ordered Mo₀.₅W₀.₅O₃ (space group P4mm, tetragonal), -1% equibiaxial strain in (001) | HSE06@PBE | calculated minimum direct band gap 1.800 eV